Calculations on Hf-site vanadium (site 1 of 2) in tetragonal ordered Zr₀.₂₅Hf₀.₇₅O₂ [P-4m2] (1 in 6) with DFT-PBE yield a unit-cell parameter a of 3.979 Å, a unit-cell parameter c of 10.52 Å, a mean dopant-site bond length (CN = 6) of 1.982 Å and a ΔV_atom/V_atom of -2.611 %.